Calculated properties

the gas-phase reaction cyclo[C(CH2CH3)(SiI3)CHCHCHCH] → cyclo[CHCHCHCHCI(CH2CH3)] + SiI2 was studied in optB88-vdW//PBE0-D3(BJ) (remark: not checked against measurements), where its enthalpy of reaction at 298 K equals 239.5 kJ/mol. a 5-atom Cu nanocluster on a single-layer 1T-PtSe2 nanosheet (unreacted with the surface) was studied in DFT (PBEsol) (remark: the same calculation in r2SCAN+rVV10 missed its lab check; the flat form isn't level), where its energy of the heaped or upright form less the flat-lying form equals 0.14 eV. Cl on O's site in β-Ga2O3 (C2/m) (charge +1, on the O site with 3 Ga at 1.84 to 1.94 Å, atom: Ga with 3 O at 1.80 to 1.81 Å and 1 Cl at 2.27 Å, 2.3 Å from the defect) was studied in PBEsol ΔSCF on r2SCAN geometries (remark: such values missed their lab check, which had only other elements), where its gallium 2p core-electron binding energy minus its value at the same site in the defect-free lattice equals 0.89 eV and its Ga 2p core-level binding energy shift relative to the average over Ga sites in the perfect crystal equals 0.96 eV. Within r2SCAN-D4//ωB97X-D3(BJ), the polar dissociation of an isolated In(CF3)2 molecule to In(CF3)⁺ and CF3⁻ by electron impact (remark: not checked against measurements) is found to have a thermochemical threshold E_th(0 K) of 7.31 eV. Within B2GP-PLYP-D3(BJ)//ωB97X-D3(BJ), the gas-phase dissociation Zr(OiPr)4 → Zr(OiPr)3 + OiPr (remark: not checked against measurements) is found to have a bond dissociation energy (BDE) at 0 K of 5.05 eV. Within TASK, interstitial H in the near-interface region of the Al2O3/GaN(0001) system (Al2O3/GaN(000-1) (N face) interface 2, 5.1 Å into the GaN, 1 N bonded at q = +1, 3 Ga bonded at q = -1) (remark: one site in one model; the same calculation in HSE06 missed its lab check) is found to have an E_t − E_v (+1/-1), GaN of 2.46 eV. Within ωB97M-V//ωB97X-D3(BJ), the AsI2 + I channel of gas-phase AsI3 dissociation (remark: not checked against measurements) is found to have a bond dissociation energy (BDE) at 0 K of 1.75 eV. Within CCSD(T)//ωB97X-D3(BJ) (ωB97X-V for some structures), the gas-phase reaction MoOF4 + Si(NH2)4 → MoO(NHSi(NH2)3)F3 + HF (second reactant: a molecular model of an amino group; surface modeled: silicon nitride) (remark: not checked against measurements; the new group bends back onto the metal, which a surface may not allow) is found to have a ΔH_rxn at 298 K of -35.0 kJ/mol. Within ωB97M(2) with measured sublimation enthalpies, the reaction Ru(C6H6)(tmm)(g) + H2(g) → Ru(s) + C6H6(g) + 2 C2H4(g) (tmm: trimethylenemethane) (remark: the same calculation in ωB97M-V missed its lab check) is found to have a ΔH(298 K) of reaction of -0.62 eV. one Cu atom on free-standing monolayer GaSe with one Se vacancy in the upper face was studied in rev-vdW-DF2 on r2SCAN+rVV10 geometries (remark: the same calculation in r2SCAN+rVV10 missed its lab check), where its adsorption energy at the most stable site, relative to the isolated atom (positive = bound) equals 2.70 eV, its transition-state energy relative to the isolated atom, for passage through the sheet equals -1.42 eV, its relative energy of the deepest site (zero: adatom on pristine sheet) equals -1.73 eV and its energy of the penetration transition state referenced to the adatom on the pristine sheet equals -0.44 eV. A Hf atom (bonded to 4 F, and to 2 O of the surface) of intact adsorbed HfF4 on amorphous SiO2 with 4.1 OH groups/nm² (θ = 0.69 nm⁻²) was studied in HSE06 ΔSCF on r2SCAN+rVV10 geometries (remark: its lab check passed, but had no case like this; one small patch, and a learned potential made the glass; the surface is metastable, as it has a lower form; its calibration, in a metal, may not carry over; less sure for a transition metal in a compound), where its Hf 4f7/2 XPS binding energy referred to the vacuum level of the surface before adsorption and calibrated to a single measured peak equals 23.32 eV. The reaction GeH2* → Ge* + H2(g) (elimination from an adsorbed fragment; the group's H leaves with one of its own H atoms) bridging the two atoms of one dimer (Si and Si) on otherwise uncovered silicon (001) surface with 2×1 periodicity (surface supercell of 2.36 nm²) was studied in HSE06-D3(BJ)//r2SCAN+rVV10 (remark: not checked against measurements), where its reaction energy to the separated products equals 0.98 eV.